Compound  Symmetry  Method  Average of the 4 shortest interatomic distances from the Y site [angstrom]
Sc6YInAl4N12  Cm  r²SCAN  2.196